Relaxed structures from a DFT study of the aqueous cleavage of the Si-O bond of Si(OH)3-OC(O)CH3 (a cluster model of deposited SiO2) by HF; 3 further explicit waters

They can include metastable forms and fragments. Learned potentials proposed many of the starting structures.

The reactants' complex (2 C, 1 F, 13 H, 8 O and 1 Si atoms, singlet), relaxed in B3LYP-D4 in a continuum of water:
25
pbc="F F F"
C 0.413 -4.106 2.096
C -0.145 -3.093 1.147
O -1.052 -3.289 0.357
O 0.462 -1.896 1.236
Si 0.08 -0.53 0.341
O 0.096 -0.887 -1.262
O -1.361 -0.021 0.868
O 1.318 0.464 0.627
F -2.608 1.77 -0.572
O 0.927 3.138 0.671
O 0.418 1.215 -3.059
O -0.78 2.964 -1.452
H -0.106 -5.065 1.986
H 0.309 -3.731 3.126
H 1.49 -4.229 1.901
H -0.548 -1.537 -1.588
H -1.879 0.642 0.339
H 1.187 1.446 0.667
H -0.153 3.108 -0.698
H 0.519 3.467 1.489
H 1.729 3.674 0.551
H 1.362 1.388 -3.198
H 0.383 0.412 -2.493
H -1.759 2.344 -0.996
H -0.301 2.352 -2.086

The products' complex (2 C, 1 F, 13 H, 8 O and 1 Si atoms, singlet), relaxed in B3LYP-D4 in a continuum of water:
25
pbc="F F F"
C 3.325 -3.211 2.039
C 2.619 -2.076 1.36
O 3.195 -1.245 0.656
O 1.318 -2.048 1.584
Si 0.567 0.997 -0.629
O 0.061 2.512 -0.395
O -0.044 -0.118 0.389
O 2.177 0.952 -0.502
F 0.118 0.574 -2.125
O -2.261 3.293 -1.51
O -2.592 -0.622 0.396
O -3.458 0.78 -1.757
H 4.402 -3.17 1.84
H 2.91 -4.164 1.676
H 3.136 -3.162 3.123
H -0.789 2.826 -0.8
H 0.855 -1.29 1.112
H 2.575 0.139 -0.091
H -3.109 0.375 -2.566
H -2.143 3.774 -2.346
H -2.953 -0.111 -0.378
H -1.038 -0.312 0.42
H -3.04 -0.257 1.175
H -2.783 3.889 -0.948
H -3.047 1.674 -1.722

An intermediate (2 C, 1 F, 13 H, 8 O and 1 Si atoms, singlet), relaxed in B3LYP-D4 in a continuum of water:
25
pbc="F F F"
C 1.946 1.804 0.687
C 1.486 0.843 -0.377
O 2.312 0.242 -1.086
O 0.219 0.617 -0.543
Si -1.313 1.118 0.264
O -2.059 0.009 -0.772
O -0.722 0.51 1.714
O -1.061 2.686 -0.231
F -2.819 1.517 0.987
O -0.797 -2.258 -0.961
O 0.178 -2.078 1.412
O 1.185 -1.776 -2.47
H 1.29 2.682 0.74
H 2.983 2.106 0.5
H 1.894 1.29 1.66
H -1.34 -1.397 -0.97
H -1.342 0.591 2.455
H -1.763 3.297 0.035
H -0.11 -1.158 1.635
H 0.012 -2.105 -1.598
H -0.409 -2.297 -0.01
H -3.017 -0.066 -0.644
H -0.228 -2.649 2.082
H 1.827 -2.503 -2.509
H 1.648 -1.027 -1.999

An intermediate (2 C, 1 F, 13 H, 8 O and 1 Si atoms, singlet), relaxed in B3LYP-D4 in a continuum of water:
25
pbc="F F F"
C 1.957 1.75 0.631
C 1.42 0.714 -0.297
O 2.282 0.011 -0.947
O 0.195 0.512 -0.491
Si -1.41 1.149 0.273
O -2.136 0.124 -0.825
O -0.865 0.491 1.709
O -0.946 2.668 -0.201
F -2.881 1.669 0.943
O -0.935 -2.417 -0.975
O 0.233 -2.059 1.526
O 1.211 -1.735 -2.425
H 1.853 2.729 0.137
H 3.015 1.564 0.847
H 1.364 1.778 1.554
H -1.43 -1.568 -1.001
H -1.478 0.595 2.452
H -1.583 3.363 0.022
H -0.14 -1.161 1.683
H 0.405 -2.056 -1.922
H -0.537 -2.416 -0.072
H -3.103 0.117 -0.774
H -0.108 -2.603 2.252
H 1.785 -2.51 -2.53
H 1.834 -0.709 -1.569

An intermediate (2 C, 1 F, 13 H, 8 O and 1 Si atoms, singlet), relaxed in B3LYP-D4 in a continuum of water:
25
pbc="F F F"
C 3.886 0.354 1.139
C 2.628 -0.05 0.428
O 2.364 -1.245 0.186
O 1.842 0.925 0.084
Si 0.168 1.015 -0.739
O 0.244 -0.674 -0.996
O -0.476 1.572 0.693
O 0.805 2.041 -1.869
F -1.332 1.048 -1.471
O -3.678 -1.391 -0.114
O -2.995 0.742 1.435
O -1.614 -2.141 -1.568
H 3.621 0.901 2.057
H 4.455 1.046 0.499
H 4.497 -0.521 1.385
H 1.048 -1.146 -0.568
H 0.15 1.66 1.427
H 1.743 2.25 -1.75
H -3.427 -0.636 0.481
H -3.988 -2.093 0.478
H -2.419 -1.871 -1.025
H -2.955 0.524 2.379
H -2.087 1.051 1.204
H -0.609 -1.324 -1.277
H -1.868 -2.038 -2.5
